HSEsol run on AgCuCl2(11-20) slab (P3m1), 3.9 Å thick film finished: theoretical direct band gap = 2.957 eV